crystal & space group & case & theory & remark & result & experiment \\
\hline
trigonal scandium gallium aluminum nitride ScGa2AlN4 & P3m1 & zirconium-for-scandium substitution, 1 out of 4 & HSE06 & - & calculated maximum bandgap in the neighbourhood of the Fermi energy 3.090 eV; calculated energy gap between occupied and unoccupied states 0.000 eV & - \\
Nb2C & P-3m1 & - & PBE & - & electronic density of states near the Fermi level (within about 0.4 eV) 0.506 states/eV per atom & - \\
trigonal Ru2Ni intermetallic & P-3m1 & (11-20) face, 5.3 Å thick layer & PBEsol & - & electronic density of states near the Fermi level (within about 0.2 eV) 1.436 states/eV per atom & - \\
alpha-cristobalite-like carbon dioxide & - & - & PBEsol & - & a-axis length 4.029 Å; c 5.582 Å; ρ_calc 3.226 g/cm3; mean nearest-neighbour distance 1.372 Å; shortest nearest-neighbor distance 1.372 Å & CO2 (dry ice, Pa-3): density 1560 kg/m³ \\
W2MoS6 & Cm & - & PET-MAD-S 1.6+D3(BJ) (machine-learned potential) & - & V/N 17.8 A^3/atom & - \\
tetragonal InGa2AsSb2 & I-4m2 & cadmium-for-indium substitution, 1 out of 5 & HSE06 & doubtful: the step to a band edge, which was taken from another method's bands, may not hold here & calculated energy gap between occupied and unoccupied states 0.000 eV & - \\
rhombohedral yttrium scandium indium nitride YSc2InN4 & R3m & - & PBE+rVV10L & - & calculated maximum bandgap in the neighbourhood of the Fermi energy 0.754 eV; calculated energy gap between occupied and unoccupied states 0.754 eV & - \\
orthorhombic Co3Fe2Pt intermetallic & Pmm2 & - & PBEsol & - & electronic density of states near the Fermi level (within about 0.4 eV) 1.139 states/eV per atom; spin polarization near E_F -41.08 %; max. atomic spin moment m_s 2.628 μB & - \\
Mg3STe2 & P3m1 & (11-20) surface, 4.4 Å film & r2SCAN & - & E_vac − E_VBM 6.01 eV & - \\
monoclinic AuInSn intermetallic & C2/m & - & PBE & - & V/N 24.8 A^3/atom & - \\
rhombohedral tantalum tungsten molybdenum nitride TaWMoN3 & R3 & neutral tantalum antisite on the molybdenum site, 24-atom cell, chemical potentials of the pure elements & PET-OMat-S (machine-learned potential) & - & E_form -1.53 eV & - \\
tetragonal barium hafnium zirconium oxide Ba2HfZrO6 & P4/mmm & chlorine-for-oxygen substitution (next to 2 Hf), 1 out of 18 & PBEsol & - & a-axis length 5.899 Å; c 4.326 Å; doped-site bond distance d_avg, averaged over the 2 nearest neighbours 2.463 Å; relative change in volume per atom 3.609 % & - \\
tetragonal Si2GeC & P-4m2 & - & optB88-vdW & - & electronic density of states near the Fermi level (within about 0.4 eV) 0.188 states/eV per atom & - \\
monoclinic NaLiGa8 intermetallic & C2/m & (010) face, 8.4 Å thick layer & PBEsol & doubtful & electronic density of states near the Fermi level (within about 0.2 eV) 0.287 states/eV per atom & - \\
cubic LiCa3 intermetallic & Pm-3m & - & PBEsol & - & electronic density of states near the Fermi level (within about 0.4 eV) 1.017 states/eV per atom; direction-averaged Drude plasma frequency 3.449 eV; (ρλ)_avg over directions 16.55 10⁻¹⁶ Ω m²; alloy formation energy referenced to the Fm-3m phases of calcium and lithium 56.50 meV atom⁻¹ & - \\
trigonal Mg4I7Br & P3m1 & - & PBE+D3(BJ) & - & V/N 32.7 A^3/atom & - \\
orthorhombic MoReS2Te2 & Imm2 & indium-for-rhenium substitution, 1 out of 4 & r2SCAN & - & a-axis length 7.500 Å; unit-cell parameter b 7.223 Å; c 10.48 Å; doped-site bond distance d_avg, averaged over the 3 nearest neighbours 2.662 Å; relative change in volume per atom 6.067 % & - \\
triclinic PdPtSe4O10 & P-1 & - & rVV10 & - & ρ_calc 5.436 g/cm3; mean nearest-neighbour distance 1.788 Å; a-axis length 5.762 Å; unit-cell parameter b 6.721 Å; c 7.074 Å; average distance from Pt to its 4 nearest neighbors 2.053 Å & - \\
orthorhombic magnesium tin oxide MgSn2O5 & Cmcm & - & PBE & doubtful: it includes the strain energy of another functional's geometry & heat of formation -1.73 eV/atom & - \\
monoclinic Pt4GeSi & C2/m & - & PBEsol & without LO-TO splitting & top zone-centre optical mode 365 cm-1 & - \\
ZrSn2GeO8 & I-4 & - & PBE & - & ρ_calc 6.491 g/cm3; mean nearest-neighbour distance 1.949 Å; a-axis length 5.033 Å; c 10.69 Å; average distance from Zr to its 4 nearest neighbors 2.089 Å; average distance from Sn to its 4 nearest neighbors 2.113 Å & - \\
tetragonal tantalum titanium carbide TaTiC2 & P4/mmm & neutral tantalum antisite on the titanium site, 32-atom cell, chemical potentials of the pure elements & r²SCAN+rVV10 & doubtful: it includes the strain energy of another functional's geometry & E_form 0.71 eV & - \\
monoclinic BiSbSeTe2 & C2/m & free-standing 2D crystal, 1 monolayer & LDA & - & conduction band minimum below the vacuum level 4.68 eV & - \\
orthorhombic zinc monoantimonide & - & (100) face, 9.4 Å thick layer & LAK & doubtful: it includes the strain energy of another functional's geometry & surface energy γ 0.32 J/m² & - \\
wurtzite InSb & P63mc & (11-20) surface, 7.0 Å film & PBEsol & - & conduction band minimum below the vacuum level 4.11 eV & InSb (zincblende, F-43m): electron affinity 4.59 eV (298 K) \\
ferroelectric orthorhombic zirconium dioxide & - & (100) face, 5.3 Å thick layer & rigid-ion Morse (force field) & doubtful: a label or description may not fit the structure that was computed & surface energy γ 2.42 J/m² & ZrO2 (monoclinic, P21/c): mean surface energy 1.9 J/m² (surface enthalpy, derived from experimental data) \\
α-molybdenum diboride & - & - & r2SCAN & - & a-axis length 3.020 Å; c 3.327 Å & a = 3.05 Å (AlB2 (C32) type, boron-deficient, near 70 at.% B, X-ray diffraction) \\
orthorhombic LiBC5 & Amm2 & - & PBE & - & heat of formation -0.23 eV/atom & - \\
rhombohedral tin zinc selenide SnZnSe2 & R3m & - & rev-vdW-DF2 & - & harmonic mean of the directional hole effective masses 0.246 m_e & - \\
rhombohedral GeTiO3 & R-3 & free-standing 2D crystal, 1 monolayer & rSCAN & doubtful: it includes the strain energy of another functional's geometry & heat of formation -2.50 eV/atom & - \\
Ga4TeSeS2 & - & neutral Te-on-Se antisite in a sheet, 32-atom cell, from the pure elements & PBEsol & - & E_form 0.73 eV & - \\
hexagonal Ag3In intermetallic & P-6m2 & (11-20) face, 6.1 Å thick layer & PBE & doubtful & electronic density of states near the Fermi level (within about 0.2 eV) 0.370 states/eV per atom & - \\